Q: What does r2SCAN+rVV10 give for the reaction O-H* + Mo(cht)(CO)3 → O-Mo(CO)3(cht·H)* (Mo(cht)(CO)3 = tricarbonyl(cycloheptatriene)molybdenum) at a full inhibitor layer of bis(dimethylamino)dimethylsilane (bound by SiMe2(NMe2)2 + H* → SiC4H12N* + C2H7N; 2.1 per nm²) on amorphous SiO₂ film surface with an areal OH density of 4.1/nm² (cell footprint 1.45 nm²) (remark: one patch of a glass that a learned potential made; the slab has a lower form)?
A: The reacting H···C separation at the transition state is 1.34 Å, the reacting Mo···O separation at the transition state is 2.32 Å, the reacting O···H separation at the transition state is 1.27 Å and the reacting Mo···C separation at the transition state is 3.27 Å.